At the rev-vdW-DF2 level, neutral H in an interstitial position in AlHf$_{2}$N MAX phase (32-atom supercell, elemental reference states) (remark: doubtful: it includes the strain energy of another functional's geometry) shows a formation energy of -0.01 eV.
According to HSE, Cl$_{7}$FGe$_{2}$Sn (Cm) (remark: doubtful: it includes the strain energy of another functional's geometry) has a mixing enthalpy with respect to C2/m Ge$_{2}$SnF$_{8}$ and C2/m Ge$_{2}$SnCl$_{8}$ of 10.47 meV per atom.